{"formula": "chromium dinitride (CrN2)", "sg": "P-6m2", "case": "(11-20) surface plane, thickness t = 5.4 Å", "xc": "r2SCAN", "remark": "doubtful", "work function [eV]": 3.39}
{"formula": "η-AuSn4", "sg": "Ccce", "case": "(001) surface, 9.8 Å film", "xc": "r2SCAN", "work function [eV]": 4.44}
{"formula": "AuPt2Sr6", "sg": "P-31m", "case": "(10-10) surface plane, thickness t = 12.9 Å", "xc": "PBEsol", "work function [eV]": 2.77}
{"formula": "HfPo", "sg": "P63/mmc", "case": "(11-20) surface plane, thickness t = 5.6 Å", "xc": "r²SCAN+SOC", "work function [eV]": 3.58}
{"formula": "InLu2Ni2", "sg": "P4/mbm", "case": "(100) surface plane, thickness t = 3.6 Å", "xc": "r2SCAN", "work function [eV]": 3.00}
{"formula": "Heusler Au2DyIn", "case": "(110) surface plane, thickness t = 4.9 Å", "xc": "PBEsol", "work function [eV]": 3.61}
{"formula": "CeRuSiH", "sg": "P4/nmm", "case": "(100) surface, 8.3 Å film", "xc": "BEEF-vdW", "remark": "doubtful", "work function [eV]": 3.91}
{"formula": "Co8Ir", "sg": "I4/mmm", "case": "(001) surface plane, thickness t = 5.3 Å", "xc": "HSEsol", "remark": "doubtful: the cells may be in different spin or electronic states, so their differences needn't come from the stated change", "work function [eV]": 4.48}
{"formula": "As2TiZr", "sg": "P63mc", "case": "(11-20) surface plane, thickness t = 7.4 Å", "xc": "PBEsol", "work function [eV]": 4.23}
{"formula": "BaP2Pd2Sr", "sg": "P-3m1", "case": "(11-20) surface plane, thickness t = 4.1 Å", "xc": "r²SCAN+SOC", "work function [eV]": 2.39}
{"formula": "HgSnBi2", "sg": "R-3m", "case": "(11-20) surface, 8.8 Å film", "xc": "PBEsol", "work function [eV]": 4.37}
{"formula": "Cu2Sb-type manganese aluminum germanide", "case": "(100) surface plane, thickness t = 5.8 Å", "xc": "PBEsol", "work function [eV]": 4.64}
{"formula": "Ga5Hf2", "sg": "P4/mbm", "case": "(100) surface plane, thickness t = 14.0 Å", "xc": "OFR2", "work function [eV]": 3.94}
{"formula": "AlMg4Sn", "sg": "P4/mmm", "case": "(101) surface plane, thickness t = 11.6 Å", "xc": "vdW-DF-C09", "work function [eV]": 3.34}
{"formula": "IrSn2", "sg": "Fm-3m", "case": "(311) surface plane, thickness t = 9.6 Å", "xc": "r2SCAN", "work function [eV]": 4.69}
{"formula": "Co4Cu", "case": "(110)-oriented film, approx. thickness: 12 Å, orientation: {210} (parent cubic basis), substitution: Ni for outermost Co", "xc": "r2SCAN", "work function [eV]": 4.24}
{"formula": "NbTe8Zr3", "sg": "R-3m", "case": "nanosheet, 2-layer slab", "xc": "r2SCAN", "remark": "doubtful", "work function [eV]": 4.87}
{"formula": "BiC2GeHf4", "sg": "P-6m2", "case": "(11-20) surface plane, thickness t = 8.3 Å", "xc": "r2SCAN", "work function [eV]": 3.87}
{"formula": "Hf2N3V", "sg": "P-3m1", "case": "(10-10) surface plane, thickness t = 10.8 Å", "xc": "optB88-vdW", "remark": "doubtful", "work function [eV]": 4.06}
{"formula": "Co2CuNi", "sg": "I-4m2", "case": "(100) surface plane, thickness t = 5.3 Å", "xc": "r2SCAN", "work function [eV]": 4.65}
{"formula": "dicopper tin trisulfide (Cu2SnS3)", "case": "(010)-oriented film, ~11 Å thick, indexed on the ordered crystal's axes, outermost S replaced by Te", "xc": "r2SCAN", "work function [eV]": 4.07}
{"formula": "AgPt2Zn2", "sg": "P4/mbm", "case": "(100) surface plane, thickness t = 7.3 Å", "xc": "r2SCAN", "remark": "doubtful: the k-mesh, or the interpolation on it, may be too coarse", "work function [eV]": 4.75}
{"formula": "Ge3Nb4Ta", "sg": "I4/mcm", "case": "(101) surface plane, thickness t = 9.1 Å", "xc": "r2SCAN", "work function [eV]": 4.12}
{"formula": "AlLaMgPd2", "sg": "P4/nmm", "case": "(100) surface plane, thickness t = 8.5 Å", "xc": "r2SCAN", "work function [eV]": 3.62}